rev-vdW-DF2//r2SCAN+rVV10 gives the reaction O-H* + WF6 → O-WF5* + HF (first ligand exchange) on GaAs(110) with OH on every surface Ga and H on every surface As, one per atom (surface supercell of 1.35 nm²) (remark: not checked against measurements) an adsorption energy before reaction (negative if bound) of -0.86 eV, a reaction energy (from the separated reactants to the separated products) of -0.69 eV, a reaction energy (from the separated reactants to the adsorbed products, before desorption) of -1.38 eV and a desorption energy of the gaseous product of 0.69 eV.